formula  symmetry  system  theory  remark  result
Ga2Ru2Sc  P4/mbm, no. 127  neutral Sc-on-Ru antisite defect, 30 atoms/cell  LDA  -  density of states within about 0.4 eV of the Fermi level 0.542 states/eV per atom
Sn2Si4C3Ge3  Pm, no. 6  neutral Si-site vacancy (site 3 of 4), 24 atoms/cell  r²SCAN  -  mean outward shift of the defect site's first shell of neighbours -0.002 Å; largest shift of a host atom 2.179 Å
SnPbCa2O6  -  (010)-oriented film, approximately 12 Å thick, indexed in the unit cell of the ordered structure  rMS-RPBEl  -  calculated smallest direct gap 1.228 eV
Mg2SeIBr  C2/m, no. 12  -  SCAN  doubtful: it includes the strain energy of another functional's geometry  energy of formation -1.52 eV per atom